Calculated properties

| Formula | Case | Method | Remark | ΔBE_initial(Cl 2p3/2) vs. Cl bonded to Cr in CrO2Cl2(g) [eV] |
|---|---|---|---|---|
| α-cristobalite SiO2(101) surface with 4.9 single silanol groups per nm² | Cl atom (in ClCrO2; bonded to Cr) of the adsorbed product of the step O-H* + CrO2Cl2 → O-CrO2Cl* + HCl, adsorbed at a surface density of 0.61 × 10¹⁴ per cm² | r2SCAN ΔSCF on r2SCAN+rVV10 geometries | not checked against measurements; the product may have lower forms | 0.11 |